formula	symmetry	system	theory	result
LaTeCl	P4/nmm	temperature: 300, grain: 20, mass of: Te, mass: 32.0	Boltzmann equation in the hybrid HSE06, with Te's mass set to 32	share of the lattice thermal conductivity that is tunnelling between modes at 300 K by the Boltzmann equation in HSE06, with one element's mass changed 4.47 %; share of the heat-carrying phonons' scattering that is by four-phonon collisions at 300 K by the Boltzmann equation in HSE06, with one element's mass changed 6.6 %; free path beyond which half of the heat is carried at 300 K by the Boltzmann equation in HSE06, with one element's mass changed 13.4 nm; lattice thermal conductivity along a at 300 K by the Boltzmann equation in HSE06, with one element's mass changed 3.45 W/(m K); lattice thermal conductivity along b at 300 K by the Boltzmann equation in HSE06, with one element's mass changed 3.45 W/(m K); lattice thermal conductivity along c at 300 K by the Boltzmann equation in HSE06, with one element's mass changed 2.70 W/(m K)
Zr4TaC4	I4/m	-	DFT-PBEsol	bulk modulus 209 GPa
MoMn2CaBa4O12	R3m	-	r2SCAN+U	net moment 0.0 μB per atom
(001) Ga4GeBi2Te surface	I-42m	-	r2SCAN+rVV10	surface energy 0.7 J/m²
V2SiO5	Fddd	-	Meep, on r2SCAN+U with the gap of HSE06	wire-grid extinction ratio at 193 nm 13.3 dB; wire-grid transmittance at 193 nm 47 %
ordered In0.125Al0.875N	Cm	-	DFT-HSE06	calculated band gap with spin-orbit coupling 4.52 eV
matlockite-type BaBrF	-	-	G₀W₀@r2SCAN (with r2SCAN's spin-orbit coupling added)	calculated least direct gap by G0W0 with spin-orbit coupling 7.60 eV; calculated excess of the least direct gap over the band gap by G0W0 with spin-orbit coupling 0.00 eV
RuHoSi	Pnma	-	DFT-r2SCAN	bulk modulus 144 GPa
Ga3LiP2Se2	P-4m2	-	DFT-r2SCAN	calculated least direct gap 1.91 eV
spinel Sc2CdS4	-	gap: HSE06, wavelength: 589, thickness: 500	an independent-particle absorption spectrum (r2SCAN, shifted to HSE06's gap)	calculated height of the onset of absorption above the band gap 0.19 eV; refractive index at 589 nm 2.69; birefringence at 589 nm 0.000
Al4Se3S2	C2/m	-	anisotropic Eliashberg theory in r2SCAN	superconducting temperature by anisotropic Eliashberg theory in r2SCAN, with any correction for spin-orbit coupling 0.3 K
L12 FeNi3	Pm-3m	-	r2SCAN+DMFT at 600 K with a fixed double counting, paramagnetic, with an assumed rate for phonons	resistivity at 600 K by DMFT 95 μΩ cm
Ru2SiB2	Cmmm	-	DFT-r2SCAN	volume 10 Å³ per atom
(11-21) Pd5Sr surface	P6/mmm	-	r2SCAN+rVV10	surface energy 1.6 J/m²
SnLi2TeO6	Pnn2	-	DFT-r2SCAN	net moment 0.0 μB per atom
Cs2PdBi2	Cmcm	-	Boltzmann equation in r2SCAN	mean width of the phonons, as a share of their frequency, in r2SCAN at 300 K 13.4 %